DFT results

- Cs₃ReO₄ (Imm2), As replacing O (As_O) (5-fold site), 25% As: DFT-PBEsol cell parameter a 6.397 Å, b-axis length 9.956 Å, c lattice constant 7.628 Å, mean distance between the dopant and the closest atom 2.343 Å, per-atom volume change ΔV/V0 22.26 %
- ScGaN₂(010) surface (C2/m), 4.6 Å film: DFT-HSE06 (remark: doubtful: the cell's symmetry or starting geometry may have kept it from a lower structure) theoretical lowest direct bandgap 0.596 eV
- Ba₅AgZn₄(110) surface (P4/mmm), 11.3 Å film: HISS mean density of states in a window of roughly ±0.2 eV centred on EF 0.879 states/eV per atom
- La4PdAg3 (P4/mmm), (110) surface, 5.3 Å film: DFT-PBEsol vacuum work function 2.71 eV
- MnRuCoSn(110) surface (F4̄3m), 8.6 Å film: DFT-r2SCAN (remark: doubtful) vacuum work function 4.42 eV
- HfCoNiGa (F-43m), (110) surface, 6.3 Å film: r2SCAN+rVV10 magnetic moment 0.25 μ_B/atom
- cubic CeO₂, C replacing O (C_O), 1 in 32: DD-RSH-CAM theoretical largest eigenvalue gap in the neighborhood of the Fermi level 1.466 eV, theoretical energy gap between occupied and unoccupied states 1.092 eV, cell spin magnetic moment 2 μB, maximum site-projected spin moment 0.791 μB [experimental value: undoped CeO2 (Fm-3m): band gap 3.19 eV]
- Mg₄Pd₃ (R3̄), Li replacing Pd (Li_Pd), 1 in 12: DFT (LDA) (remark: doubtful) mean density of states in a window of roughly ±0.4 eV centred on EF 0.384 states/eV per atom
- Y₄CuSeS₂ (P2/m): DFT (LDA) mean density of states in a window of roughly ±0.4 eV centred on EF 0.535 states/eV per atom
- Ga₈Te₂Se₅S (P1), As replacing Te (As_Te) (site 2 of 2), 1 in 4: r2SCAN+D3(BJ) cell parameter a 3.796 Å, b-axis length 6.580 Å, c lattice constant 16.45 Å, mean dopant-site bond length (CN = 3) 2.400 Å, per-atom volume change ΔV/V0 -2.555 %
- Cd₂Zn₂S₃Se (R3m), Sb replacing Cd (Sb_Cd) (site 1 of 2), 1 in 8: PET-OMat-S (machine-learned potential) (remark: doubtful: the cell's symmetry or starting geometry may have kept it from a lower structure) substitution energy 2.39 eV
- MnWO4 (P2/c), neutral W vacancy, 24-atom cell: DFT-r2SCAN cell spin magnetic moment 14 μB, maximum site-projected spin moment 3.773 μB